Simulation summary

rock salt ZnO with Se on 8.33% of the anion sites, variable-cell relaxation to zero stress, Zn48O44Se4 supercell
functional: r2SCAN+rVV10
Zn effective coordination number: 5.0
mean bond length at Zn sites: 2.109 Å
O effective coordination number: 5.3
mean bond length at O sites: 2.105 Å
Se effective coordination number: 5.6
mean bond length at Se sites: 2.494 Å

H3PO4-mediated Mo–O bond scission in the MoO3 model cluster MoO2(OH)-OMoO2OH in water, with 3 extra explicit water molecules and 1 M etchant, route where the new group first attaches to the metal
functional: r2SCAN-D4/SMD//B3LYP-D4
remark: this method missed its lab check; the metal has fewer neighbors than in many solids, so may react far more easily than its film; the metal may hold too few waters; ωB97M-V's barriers on metals are below measured ones; forms with a further bridge, which can be much lower, were left out
Gibbs free energy of activation ΔG‡ at 25 °C for the greatest climb from the reactants or any previously reached minimum: 31.3 kJ/mol
log10 k (Eyring, per bond, k in s⁻¹, 25 °C, 1 M etchant): 7.3

Nb(CH3)3Cl2 + CH3OH → Nb(CH3O)(CH3)3Cl + HCl (gas-phase protonolysis)
functional: PBE0-D3(BJ)//ωB97X-D3(BJ)
remark: the same calculation in ωB97M-V missed its lab check on activation energies
activation enthalpy at 298 K relative to the separated reactants on the singlet surface: 14.1 kJ/mol

wurtzite GaN, Ag in an interstitial position (Ag(i)), charge +2, spin 1/2, about Cs symmetry, nucleus: Ga with 4 N at 1.90 to 2.01 Å and 1 Ag at 2.57 Å, 2.01 Å from the atom with the most spin, mean of 2 alike
functional: PBEsol on HSE06 geometries
C_Q(⁶⁹Ga): -27.2 MHz
spin density integrated over the atom's Voronoi cell: -0.001 electrons

Ge on Ga's site near the interface of amorphous Al2O3 on amorphous InGa3Zn2O8, 0.6 Å into the amorphous InGa3Zn2O8 from interface 1, at a site bonded to 4 O, Fermi level at the VBM of amorphous InGa3Zn2O8, against Ge and α-Ga
functional: r2SCAN meta-GGA
remark: one site in one model; not checked against measurements
formation energy (q = +1): -0.94 eV

gaseous Co(EtCp)F, name: (ethylcyclopentadienyl)fluorocobalt
functional: G0W0@ωB97X-D3(BJ)//ωB97X-D3(BJ)
remark: not checked against measurements
negative of the energy of occupied level 7 relative to vacuum, counted from the highest, degenerate levels grouped: 11.0 eV
negative of the energy of occupied level 8 relative to vacuum, counted from the highest, degenerate levels grouped: 12.0 eV
negative of the energy of occupied level 9 relative to vacuum, counted from the highest, degenerate levels grouped: 12.4 eV
negative of the energy of occupied level 10 relative to vacuum, counted from the highest, degenerate levels grouped: 12.4 eV
negative of the energy of occupied level 11 relative to vacuum, counted from the highest, degenerate levels grouped: 12.6 eV
negative of the energy of occupied level 12 relative to vacuum, counted from the highest, degenerate levels grouped: 12.6 eV

Ni3Sn4 [#12], Ni3Sn4-type structure, axes b < c < a, β = 105°, in shear on (010) along [001], other stresses relaxed
functional: RPBE
remark: the same calculation in r2SCAN missed its lab check
theoretical shear strength at the first true-stress peak: 6.53 GPa

a single Ta adatom at an A step (with a square microfacet) of Pd(111)
functional: GGA-PBEsol
remark: the adatom is metastable, as it's lower once it enters or rearranges the surface
shortest distance to an Pd atom at the bottom of the step: 2.40 Å
net Bader charge at the bottom of the step: 1.35 e
magnitude of the Hirshfeld spin moment at the step's foot: 0.00 μB

thermal ALD of TiSi2 on Si-terminated C49-TiSi2(021) (axes a < c < b) from TiCpCl3, then Si2H6, doses: 10 Pa for 2 s then 100 Pa for 10 s, with 5 s purges
functional: a mean-field microkinetic model on r2SCAN+rVV10//rev-vdW-DF2 (worse than guessing on published processes)
remark: this model missed its lab check; the model has no sink for the precursor's carbon, so any that stays limits growth; no growth of TiSi2, with solid SiC favoured; that may be false, as this functional puts deposition too far uphill
net per-cycle Si growth at 100 °C: 0.00 atoms/nm²
net per-cycle Ti growth at 100 °C: 0.00 atoms/nm²
net per-cycle Si growth at 200 °C: 0.00 atoms/nm²
net per-cycle Ti growth at 200 °C: 0.00 atoms/nm²
net per-cycle Si growth at 300 °C: 0.00 atoms/nm²
net per-cycle Ti growth at 300 °C: 0.00 atoms/nm²

aqueous conversion of [Nb(C6H4O2)(C6H5O2)(OH)2(H2O)] (distorted octahedral, singlet, ligand bound by 3 phenolic O, protonated at phenolic O) to [NbO(C6H5O2)2(OH)(H2O)] (octahedral, singlet, ligand bound by 2 phenolic O and 1 phenolic OH, protonated at coordinated phenolic O and phenolic O), balanced by liquid water; ligand, in any protonation state: catecholate
functional: r2SCAN-D4/SMD//B3LYP-D4 with no outer waters
remark: not checked against measurements
standard Gibbs free energy change at 25 °C: 21.0 kJ/mol

NiAl [#221], Cu randomly substituted for Ni, 11.8 defects per 100 lattice sites, i.e. 24% of the Ni sublattice
functional: GGA-PBEsol
density ρ: 6.03 g/cm^3
volume change relative to the perfect crystal with the same number of lattice sites (uncertainty at least 0.5 percentage points): 2.4 %

V_O–2H complex near the interface of SiO2 on the polar GaN faces, depth 2.5 Å in a-SiO2 from interface 1 with the Ga face (0001) of GaN
functional: r2SCAN meta-GGA
remark: one site in one model; not checked against measurements
binding energy (positive if bound) relative to 2 separate atoms of interstitial H 3.9 Å into the amorphous SiO2 (Fermi level at the CBM of GaN): 0.76 eV